VASP (HSE06 single points, Freysoldt) gives threefold-coordinated F adjacent to Sn in polar HfO2 at Δμ(O) = −2 eV (remark: Fermi level 2 eV below the conduction edge) a defect formation energy (DFE) of 1.58 eV. VASP (PBEsol, Makov-Payne) gives fourfold vacancy beside Ti and La in ZrO2 at Δμ(O) = −4.15 eV (remark: Fermi level 2 eV below the conduction edge) a defect formation energy (DFE) of 1.61 eV.